DFT results

trigonal BaSrIn<sub>4</sub>O<sub>8</sub> in P-31m was studied in DFT-HSE06, where its ρ equals 5.474 g/cm³, its mean nearest-neighbor separation equals 2.141 Å, its a equals 5.837 Å, its lattice parameter c equals 8.351 Å and its In-site bond length averaged over the 4 nearest neighbours equals 2.039 Å. Within DFT-r2SCAN, orthorhombic CGe<sub>3</sub>Si<sub>6</sub> in Imm2 is found to have a ρ of 3.505 g/cm³, a mean nearest-neighbor separation of 2.280 Å, an a of 3.760 Å, a cell length b of 3.760 Å, a lattice parameter c of 26.70 Å and a C-site bond length averaged over the 4 nearest neighbours of 2.159 Å. Within DFT-r2SCAN, Ca2LaTaO6 in P21/c is found to have a ρ of 5.904 g/cm³, a mean nearest-neighbor separation of 2.095 Å, an a of 5.648 Å, a cell length b of 5.993 Å, a lattice parameter c of 9.953 Å and a conventional unit cell angle β of 124.1 degrees. hexagonal Fe<sub>3</sub>Ni<sub>3</sub>SbAs<sub>2</sub> in P-62m was studied in DFT-r2SCAN (remark: not the ground state), where its ρ equals 8.241 g/cm³, its mean nearest-neighbor separation equals 2.430 Å, its a equals 6.043 Å, its lattice parameter c equals 3.920 Å, its mean As–neighbor distance (9 nearest neighbors) equals 2.529 Å and its mean Sb–neighbor distance (9 nearest neighbors) equals 2.545 Å. Within DFT-r2SCAN, LiTaPtZn in F-43m is found to have a ρ of 12.87 g/cm³, a mean nearest-neighbor separation of 2.658 Å, an a of 6.139 Å and a Ta-site bond length averaged over the 8 nearest neighbours of 2.658 Å. As measured, MgSe (rock salt, Fm-3m) has a density of 4.21 g/cm³. Within DFT-r2SCAN, MgSe in R3m is found to have a ρ of 3.261 g/cm³, a mean nearest-neighbor separation of 2.574 Å, an a of 4.213 Å, a lattice parameter c of 41.05 Å and a Se-site bond length averaged over the 4 nearest neighbours of 2.575 Å. Within DFT-PBEsol, rhombohedral CsBa<sub>2</sub>O<sub>6</sub>I in R3 is found to have a ρ of 5.252 g/cm³ and a mean Ba–neighbor distance (6 nearest neighbors) of 2.693 Å. Within DFT-r2SCAN, orthorhombic W<sub>2</sub>Cu in Fmmm is found to have a ρ of 16.29 g/cm³, a mean nearest-neighbor separation of 2.634 Å, an a of 3.244 Å, a cell length b of 4.228 Å, a lattice parameter c of 12.82 Å and a Cu-site bond length averaged over the 14 nearest neighbours of 2.824 Å.